Calculated properties

## gaseous Ge(dmamp)2, name: bis(1-dimethylamino-2-methyl-2-propoxo)germanium
ωB97M-V//ωB97X-D3(BJ) results
remark: the ion is at best metastable
Ge-centred 4p character of the orbital holding the additional electron in the structurally rearranged anion: 86 %
O-centred 2p character of the orbital holding the additional electron in the structurally rearranged anion: 8 %
square root of the mean-square radius of the rearranged anion's excess-electron orbital: 2.1 angstrom